rev-vdW-DF2 predicts that an atomically thin sheet of GeSb2Se4 (remark: doubtful) has an electron affinity of 5.74 eV.
HSE06@PBE gives an atomically thin sheet of thallous oxide (Tl2O) (180°-twisted bilayer, Tl-on-Tl stacking) an electron affinity of 3.99 eV.
HSE06 hybrid DFT predicts that a sheet of WSe2 (two layers, parallel, Se over Se) has an electron affinity of 3.43 eV.
PBE+D3(BJ) gives an atomically thin sheet of ordered In0.5Ga0.5Te (parallel-stacked bilayer, Te on top of Ga) (remark: doubtful) an electron affinity of 4.04 eV.
HSE06@PBE gives an atomically thin sheet of tungsten disulphide (WS2) (bilayer, one layer rotated by 180°, S directly above W) an electron affinity of 3.60 eV.
rev-vdW-DF2 gives an atomically thin sheet of MoSSe (bilayer, parallel stacking, S above a hollow site) (remark: doubtful) an electron affinity of 3.88 eV.
PBE+D3(BJ) predicts that an atomically thin sheet of Bi2SeTe2 (two monolayers in the same orientation, tellurium above tellurium) (remark: doubtful) has an electron affinity of 5.04 eV.
PBE+D3 gives an atomically thin sheet of indium monotelluride (InTe) (parallel-stacked bilayer, Te on top of In) an electron affinity of 4.05 eV.